Simulation summary

revPBE run on dhcp La (space group P63/mmc), (0001) surface, 15.2 Å film finished: E_vac − EF = 3.0 eV [lab value: La (P63/mmc): work function = 3.3 eV (value at 0 K)]
MACE-MPA-0 (machine-learned potential) run on B4Ge (space group Cm) finished: heat of formation = 0.2 eV atom⁻¹
DFT-LDA run on wurtzite AlP (space group P63mc), (11-20) surface, 7.8 Å film finished: ionisation energy = 6.0 eV
PET-OMat-S (machine-learned potential) run on orthorhombic Y2Ni2Ge (space group Immm, No. 71) finished: lowest optical-branch frequency at the BZ center (negative for an imaginary mode) = 117.6 cm⁻¹
r2SCAN meta-GGA run on monoclinic W3Mo4 (space group C2/m, No. 12), (110)-oriented surface, d_slab = 12.9 Å finished: E_vac − EF = 4.4 eV
rev-vdW-DF2 run on monoclinic W2S3Se (space group Pm, No. 6) finished: mean atomic volume = 19 Å3/atom
DFT (PBE) run on orthorhombic SnPtSe4 (space group Imma, No. 74) finished: heat of formation = -0.4 eV atom⁻¹
DFT (PBE) run on cubic Fe3Cu (space group Pm-3m, No. 221) finished: magnetic moment per atom = 1.5 μB per atom